First-principles data

r2SCAN+rVV10 predicts that the reaction O-Ni(acac)* + H2S → O-Ni(SH)* + Hacac (co-reactant's ligand exchange; following O-H* + Ni(acac)2 → O-Ni(acac)* + Hacac; the grafted Ni is bonded to one O and one OH of the surface) on silanol-terminated SiO2(101) in the α-cristobalite structure, α_OH = 4.9 OH/nm² (single silanols only) (surface supercell of 1.63 nm²) has a TS bond length of the longer of the two Ni–O bonds that are cleaved of 1.97 angstrom and a lower limit of the transition-state imaginary frequency of 355 cm-1.